First-principles data

| Formula | Space group | Case | Method | Result |
|---|---|---|---|---|
| MgCdTeSe | R3m, #160 | - | HSE06+D3 | computed min. direct gap 1.92 eV; computed band-gap energy (incl. SOC) 1.62 eV; density 4.86 g/cm^3; signed distance to the hull of all other phases (positive above) 109 meV atom⁻¹ |
| spinel nickel germanate | - | start: r²SCAN | spin-polarised G0W0@r2SCAN (with r2SCAN+U's spin-orbit coupling added) | G0W0 quasiparticle band gap including spin-orbit coupling (r2SCAN starting point) 3.65 eV; splitting between majority- and minority-spin CBMs in r²SCAN-based G0W0 with spin-orbit interaction 0.00 eV; E(lowest empty d) − E$_{CBM}$ (G₀W₀/r²SCAN + SOC) 0.86 eV |